First-principles data

formula, functional, supersaturation expressed as a chemical potential difference [eV]
"GaP, doped with 10^18.8 cm⁻³ Zn, grown at 1000 °C with anion share 0.45 and 10^−1 bar of hydrogen, annealed at 550 °C", HSE (33% exact exchange) defect and phase energies in mass action, -0.333